First-principles data

- SrBiVO5 (P-1): r²SCAN shifted to the HSE06 gap photon energy hν at the 1 per micron onset of direct absorption 4.21 eV, calculated absorption onset relative to the band gap 0.18 eV, photon energy hν at the 10 per micron onset of direct absorption 4.46 eV, linear absorption coefficient (direct transitions, 589 nm) 0.00 per μm, photovoltaic efficiency limit of a 0.5 μm film from direct optical transitions 0.0 %